Simulation summary

K2HfSb2O6 [P-3m1] by r2SCAN+rVV10 shifted to the HSE06 gap => ordinary-ray index of refraction at a wavelength of 589 nm 1.96, refractive index n_c at 589 nm 1.87
PtNi2MnN [P4/mmm] by r²SCAN (remark: metallic, and in good metals electrons carry most of the heat) => bulk-to-shear modulus ratio 2.36, longitudinal sound velocity 5.39 km/s, transverse speed of sound 2.80 km/s, mean sound speed 3.14 km/s, θ_D 417 K, glass limit of κ_lat 1.2 W m⁻¹ K⁻¹
Pd5CaB2 [Immm] by r²SCAN => shortest Pd–B distance 2.09 angstrom, shortest Ca–Pd distance 3.03 angstrom
Ga6NiLa [P4/mmm] by r²SCAN => C11 153 GPa, C12 46.9 GPa, C13 63.1 GPa, C33 162 GPa, C44 43.8 GPa, C66 41.8 GPa
TlAsTeO6 [P312] by r²SCAN => electron effective mass in the ab plane 0.41 m₀, conduction-band effective mass along c 0.40 m₀
SnNi6Te2 [I4mm] by r²SCAN => density of states at the Fermi level 0.56 per eV per atom
SnIn3Ag12 [P4/mmm] by r²SCAN => Ag-4d N(E_F) per eV per Ag atom 0.048, In-5s N(E_F) per eV per In atom 0.10, In-5p N(E_F) per eV per In atom 0.55, Sn-5s N(E_F) per eV per Sn atom 0.094, Sn-5p N(E_F) per eV per Sn atom 0.65
IrRhWNb [I-4m2] by r²SCAN => average partial charge on niobium by Bader partitioning 1.27 e, average partial charge on tungsten by Bader partitioning 0.63 e, average partial charge on rhodium by Bader partitioning -0.72 e, average partial charge on iridium by Bader partitioning -1.18 e